Calculated properties

With r2SCAN+rVV10//rev-vdW-DF2, we obtain for C–O bond scission in CO* to give C* + O* on the Ru(0001) surface precovered with 5.9 CO/nm² (simulation cell of 1.02 nm² in the surface plane) (remark: not checked against measurements) a reaction energy relative to isolated adsorbed species, without coadsorbate interactions of -0.26 eV.